DFT results

With DFT (LDA), we obtain for ilmenite-type MgSnO3 (R-3) a volume of 11 Å³ per atom.

Calculations on ZnGa2S4 (I-42m) with DFT (r2SCAN) yield a volume of 21 Å³ per atom.

Calculations on a sheet of 2H-NbS2 (P6_3/mmc) (N = 4 layers) with rev-vdW-DF2 yield a cleavage energy of 0.5 J/m².

Calculations on a sheet of monoclinic Mo1 S1 Se1 (Pm) (N = 2 layers) with PBE+rVV10L (remark: doubtful) yield an electron affinity of 4.3 eV.